At the GGA-PBEsol level, the (010) face of SrTeO4 (strontium tellurate) (P2/c) (12.1-Å-thick slab) shows a specific surface energy of 0.44 J m⁻².
According to r²SCAN, Mg2Y3CrS8 (R-3m) has a unit-cell edge length a of 7.758 Å and a unit-cell edge length c of 18.71 Å.
At the r²SCAN+rVV10 level, Au on the Rh site in Ga5RhSc (P4/mmm) (sublattice concentration 1/4) shows a ΔE_sub of 1.88 eV.
According to HSE06, PtCo2Ni2Fe11 (Pmmm) (two solute atoms far from each other) has a density of states within about 0.4 eV of the Fermi energy of 0.238 states/eV per atom, a spin polarization around the Fermi energy of -0.06 %, a cell spin magnetic moment of 39.75 μB and a largest local spin magnetic moment μ_spin of 3.278 μB.